reactant complex of the gas-phase abstraction Ru(cymene)(tmm) + CH3 → Ru(cyclo[C(CH(CH2)(CH3))CHCHC(CH3)CHCH])(tmm) + CH4, doublet; cymene: p-cymene, tmm: trimethylenemethane by ωB97X-D3(BJ) => molar entropy at 298 K and 1 bar referenced to the isolated reactants -93.8 J/(mol K), net Hirshfeld charge on the first reactant moiety -0.01 e, sum of atomic spin populations over the first reactant 0.03
BH3* → BH2* + H* on Pt(111) by harmonic transition-state theory on RPBE//rev-vdW-DF2 (remark: the saddle is mainly another motion than the bond's breaking; further bonds break past the saddle) => log10 k_fwd (s⁻¹) at 200 °C 13.0, log10 k_fwd (s⁻¹) at 300 °C 13.1, log10 k_fwd (s⁻¹) at 400 °C 13.1, 300 °C reverse rate constant per site at unit coverages, log10(k/s⁻¹) 11.2, log10 γ at 300 °C, γ = reaction probability per gas-surface collision 0.0
molybdenum silicide (Mo3Si) (space group Pm-3n, no. 223), freestanding (100) thin film (t = 0.18 nm), 1-layer slab, Mo/Si termination on both surfaces, 300 K, transport along the lower-conductance in-plane ⟨100⟩ direction by RPBE on rescaled r2SCAN geometries (remark: not checked against measurements; partly reconstructed from the ideal cut; functionals differ widely on its moments; very sensitive to the Fermi level) => G_ball/W 0.221 G₀/nm, ballistic conductance per unit cross-sectional area 0.0928 ×10¹⁵ S/m², ballistic conductance per unit area relative to bulk 0.115, σ/σ_bulk (same constant τ) 0.0368, fraction of the ballistic conductance carried by the more conductive spin channel 51 %
A-type La2O3, O–Y defect pair (O_i–Y_La), charge -1, spin 1/2, about Cs symmetry, nucleus: La with 7 O at 2.38 to 2.84 Å, 3.55 Å from the atom with the most spin, mean of 2 alike by r2SCAN on HSE06 geometries (remark: this charge is never the stable one; the isotropic part lacks core polarization) => ¹³⁹La isotropic hyperfine coupling constant -12.6 MHz, anisotropic ¹³⁹La hyperfine coupling constant b (A∥ = a + 2b) 1.30 MHz
AlN(10-10) with one OH adsorbed at each top-layer Al site and one H at each top-layer N site, surface O atom (bonded to Al, and to W of the adsorbate; level with the adsorbate-free surface's top heavy atom) beside the adsorbed product of the step O-H* + WF6 → O-WF5* + HF, surface concentration Γ = 1.08 nm⁻² by HSE06 ΔSCF on r2SCAN+rVV10 geometries (remark: its lab check passed, but had no case like this; the surface is metastable, as it has a lower form; the product may have lower forms) => O 1s core-level binding energy (CLBE, from the surface's pre-adsorption vacuum level, aligned to one measured peak) 537.11 eV
gaseous LaH(NEtMe)2⁺, doublet, cation of: bis(ethylmethylamido)hydridolanthanum by ωB97X-D3(BJ) => lowest Hirshfeld spin population on one ethylmethylamido ligand 0.05, highest Hirshfeld spin population on one ethylmethylamido ligand 0.94
clean rutile TiO2(110), F atom (in F4Mo; bonded to Mo, and to Ti of the surface) of reacted MoF6 (split into F4MoO (with O from the slab, on O and Ti) and 2 × F (on Ti)), surface concentration Γ = 0.87 nm⁻² by r2SCAN ΔSCF on r2SCAN+rVV10 geometries (remark: its lab check passed, but had no case like this; other products may be lower) => F 1s core-level binding energy (CLBE, from the surface's pre-adsorption vacuum level, aligned to one measured peak) 690.43 eV
the aqueous cleavage of the Ge-N bond of GeF3-NHGe(OH)3 (a cluster model of the oxidised surface of a nitride of Ge) by HF2⁻, 3 further explicit waters, etchant at 1 mol/L, associative path by ωB97M-V/SMD//B3LYP-D4 (remark: this method missed its lab check) => Gibbs energy of activation at 25 °C taken as the largest increase from the reactants or any preceding minimum 48.1 kJ/mol, log10 of the Eyring rate constant per bond (s⁻¹) at 25 °C and 1 M etchant 4.4